Calculated properties

| Crystal | Case | Theory | Remark | Result |
|---|---|---|---|---|
| reaction Co(Me-amd)* → Co(CH3NC(CH3)NCH2)* + H* on Co/Si-terminated CoSi(100) | Me-amd: N,N'-dimethylacetamidinate | rev-vdW-DF2 | this method missed its lab check; the barrier may be too low, as DFT didn't follow the whole path; the top lies below the separated reactants or products | reaction barrier measured from the adsorbed reactant 0.15 eV |
| Rh(acac)3* + O* → Rh(CH$_3$C(O)CHC(CH$_2$)O)(acac)2* + OH* on Rh(111) | acac: acetylacetonate | harmonic transition-state theory on RPBE//rev-vdW-DF2 | the barrier may be too low, as DFT didn't follow the whole path | log10 of the forward reaction rate per site in s⁻¹ at unit coverages and 200 °C 3.7; log10 of the forward reaction rate per site in s⁻¹ at unit coverages and 300 °C 5.3; log10 of the forward reaction rate per site in s⁻¹ at unit coverages and 400 °C 6.5; log10(k$_{rev}$/s⁻¹) at 300 °C, per site at unit coverages 10.2 |
| initially clean anatase TiO$_2$(101) after substitution of 2.6 O atoms per nm², each by 2 Br | reaction O(surface) + Br2(g) → 2 Br(surface) + 1/2 O2(g), 1.16 nm² slab cell | HSE06//r2SCAN+rVV10 | not checked against measurements | average reaction energy from zero to this coverage 0.83 eV |
| AlH$_2$(CH$_3$O) adsorbed on the Al-terminated Al$_3$Ta(110) surface | - | rev-vdW-DF2 | - | d$_{min}$(Al_ads-Al_surf) 2.70 angstrom; nearest surface Ta distance from adsorbate Al 2.78 angstrom; nearest surface Al distance from adsorbate O 1.89 angstrom; nearest surface Al distance from adsorbate H 1.76 angstrom; intramolecular C–H bond length of the adsorbed species 1.10 angstrom; intramolecular Al–O bond length of the adsorbed species 1.87 angstrom |